Simulation summary

An Ag_Pd center in Sc3Pd2Al3Si in P31m, #157 (substituted fraction x = 1/12) was studied in DFT-PBEsol, where its DOS near E_F (about ±0.4 eV) equals 0.498 states/eV per atom.

Within DFT (LDA), a Si_Al center (site 3 of 4) in ScHf3Al8 in P3m1, #156 (substituted fraction x = 1/24) is found to have a DOS near E_F (about ±0.4 eV) of 0.403 states/eV per atom.